Q: What does r²SCAN give for MgSc2SnN4 in #121?
A: The calculated band gap is 2.5 eV.

Q: What does GGA-PBEsol give for SnPb5Te6 in #162?
A: The calculated band gap is 0.0 eV.

When unstrained MgSe (zinc blende, F-43m) is measured, the band gap is 4.05 eV (300 K).
Task: estimate the M06 result for magnesium selenide in #136 ((100) plane strained biaxially by -0.8%).
Answer: calculated band gap 4.4 eV

Q: What does HSE12s give for LuPdCuSn in #216 (with the lattice vectors of ScPdCuSn)?
A: The calculated band gap is 0.0 eV.

Q: What does GW (G0W0@HSE06) give for ordered Cs0.75Rb0.25Br0.75I0.25 in #38?
A: The calculated band gap is 6.5 eV.

Task: estimate the GLLB-SC result for KAgF6 in #166 (pressure: 1.5 GPa).
Answer: calculated band gap 3.0 eV

Task: estimate the HISS result for TiSiC2 in #160.
Answer: calculated band gap 2.1 eV

Q: What does GLLB-SC give for Li2SnGeSe3S in Cm (+0.8% biaxial strain in the (100) plane)?
A: The calculated band gap is 2.6 eV.

Q: What does GW (G0W0@r2SCAN) give for Ag2ZrF6 in #162?
A: The calculated band gap is 5.5 eV.

Q: What does DD-r2SCANH give for SnHfO3 in #160 ((0001) plane strained biaxially by -3%)?
A: The calculated band gap is 4.3 eV.

Task: estimate the GGA-PBEsol result for IrSb in #194 (uniaxially strained by +1.2% along [1-100]).
Answer: calculated band gap 0.0 eV

Q: What does HSE give for LaCuS2 in #113?
A: The calculated band gap is 2.1 eV.

Q: What does PBEsol+DMFT give for CrNb2CN2 in Immm?
A: The calculated band gap is 0.0 eV.

Q: What does HSE give for ordered In0.25Al0.75Bi in #8 (with the lattice vectors of InAl3Sb4)?
A: The calculated band gap is 0.4 eV.

Task: estimate the HSE12s result for Ti6Ga2C in #123.
Answer: calculated band gap 0.0 eV

Task: estimate the GGA-PBEsol result for YNi3Cu2 in #191 ((0001) plane strained biaxially by +1.5%).
Answer: calculated band gap 0.0 eV

Q: What does HSE give for Cu4AgAl5 in #123?
A: The calculated band gap is 0.0 eV.

As measured, unstrained BeTe (F-43m) has a band gap of 2.8 eV (indirect).
Q: What does HSE give for wurtzite beryllium telluride ((11-20) plane strained biaxially by -0.75%)?
A: The calculated band gap is 2.7 eV.

Task: estimate the LDA result for ordered Cs0.5K0.5HCl2 in #97.
Answer: calculated band gap 5.2 eV

Q: What does HSE give for TiGaN2 in #123?
A: The calculated band gap is 0.0 eV.

Q: What does HSE give for Ti2AlAg in #123?
A: The calculated band gap is 0.0 eV.

Task: estimate the HISS result for MgSnS3 in #62.
Answer: calculated band gap 1.7 eV

Task: estimate the HSE result for Ta3ZrVN5 in #156.
Answer: calculated band gap 0.0 eV

Task: estimate the r2SCAN+D3(BJ) result for CsLiZnSe2 in I-4m2.
Answer: calculated band gap 2.6 eV